Calculations on GeF3 in P2_1/c with r²SCAN yield a formation energy of -2.43 eV/atom. With r²SCAN, we obtain for Sr3O(O2)2 in C2/m a formation energy of -2.29 eV/atom. Calculations on AcRuGe in P4/nmm with r²SCAN yield a formation energy of -0.66 eV/atom. With GGA-PBEsol, we obtain for CaTc2Si2 in I4/mmm a formation energy of -0.45 eV/atom. Calculations on CsSbSe2 in Cm with r²SCAN yield a formation energy of -0.77 eV/atom. Calculations on NaPtGe3 in I4mm with r²SCAN yield a formation energy of -0.27 eV/atom. Calculations on Zn2PF in I-42d with r²SCAN yield a formation energy of -0.99 eV/atom. Calculations on HfTiBN in Cmcm with r²SCAN yield a formation energy of -1.44 eV/atom. Calculations on RbNF6 in R-3 with r2SCAN+rVV10 yield a formation energy of -0.85 eV/atom. Calculations on LaRe6Ge2 in P4/mmm with r²SCAN yield a formation energy of -0.19 eV/atom. Calculations on BaZn7S8 in P-4m2 with r²SCAN yield a formation energy of -1.14 eV/atom. With r2SCAN+rVV10, we obtain for cubic Laves phase HfZn2 a formation energy of -0.30 eV/atom. Calculations on Li4Mg3In4Cl14 in Cmmm with r2SCAN+rVV10 yield a formation energy of -1.77 eV/atom. Calculations on BaCd2Bi2 in I4/mmm with r2SCAN+rVV10 yield a formation energy of -0.53 eV/atom. Calculations on titanium sesquioxide in Pbcn with r²SCAN yield a formation energy of -3.09 eV/atom. In experiments on Ti2O3 (β, R-3c), the formation enthalpy is -1520.9 kJ/mol (298 K). Calculations on NaB2P2 in P-3m1 with r²SCAN yield a formation energy of -0.26 eV/atom. Calculations on Li2Hg in P6/mmm with r²SCAN yield a formation energy of -0.28 eV/atom. With r²SCAN, we obtain for KSmHf2O6 in Pmn2_1 a formation energy of -3.52 eV/atom. Calculations on Ti2Fe3Sn in P-3m1 (no spin) with r²SCAN yield a formation energy of -0.13 eV/atom. Calculations on YPd2Ga3 in P6/mmm with r²SCAN yield a formation energy of -0.79 eV/atom. Calculations on AuPF2 in I-42d with r2SCAN+rVV10 yield a formation energy of -1.51 eV/atom. With r²SCAN, we obtain for FeSi4P4 in P1 a formation energy of -0.27 eV/atom. Calculations on In2SiF6 in Fm-3m with r²SCAN yield a formation energy of -2.73 eV/atom. Calculations on Ba5Hf3Sb2O15 in Cmcm with r²SCAN yield a formation energy of -3.08 eV/atom. With r²SCAN, we obtain for LaW3O9 in P-3m1 a formation energy of -2.59 eV/atom. With GGA-PBE, we obtain for VRh in Cmmm a formation energy of -0.39 eV/atom. With HSE, we obtain for LiTl2YF6 in Fm-3m a formation energy of -3.01 eV/atom. Calculations on Ir2GaGe3 in Cm with r²SCAN yield a formation energy of -0.30 eV/atom. Calculations on ZrSeS in P-3m1 with r2SCAN+rVV10 yield a formation energy of -1.68 eV/atom. With r2SCAN+rVV10, we obtain for SmSCl in Pmmn a formation energy of -2.52 eV/atom. Calculations on KAgSe in P63/mmc with r2SCAN+rVV10 yield a formation energy of -0.80 eV/atom. With HSE, we obtain for BaPbAl4O8 in Imm2 a formation energy of -2.85 eV/atom.